Simulation summary

Compound	Space group	Functional	Result
stillwellite-type calcium borophosphate	-	r2SCAN meta-GGA	distance to the next valence band 0.78 eV
trigonal Rb3Ag2NiBr9	P-3m1, No. 164	r²SCAN+U+rVV10	calculated band gap 0.00 eV
tetragonal Cs9InO4	I4/mcm, No. 140	r²SCAN+rVV10	mean Bader charge (Cs) 0.43 e; mean Bader charge (In) 1.63 e; mean Bader charge (O) -1.39 e
monoclinic CuPdSe3	P21/m, No. 11	r2SCAN meta-GGA	formation energy -0.19 eV/atom
cubic CsNa3Hg4F12	Im-3, No. 204	r2SCAN meta-GGA	volume 16.1 Å³/atom
monoclinic SrCa3Cu2O6	Cm, No. 8	r²SCAN+U	field gradient Vzz (Sr) 1.70 ×10²¹ V/m²; field gradient's asymmetry (Sr) 0.14; quadrupole coupling size (Sr) 12.6 MHz; highest NQR line (Sr) 2.09 MHz
monoclinic NiAuZn4	C2/m, No. 12	r2SCAN meta-GGA	unscreened plasma energy of free electrons 7.46 eV; least unscreened plasma energy over polarisations 6.96 eV; lowest plasmon 12.30 eV; plasmonic quality −ε1/ε2 at 633 nm 0.24; sunlight absorbed by an opaque piece 29 %; daylight through a 10 nm film 22 %
monoclinic dysprosium(III) iodate (Dy(IO3)3)	P21/c, No. 14	r2SCAN meta-GGA	mean electron effective mass 2.20 m_e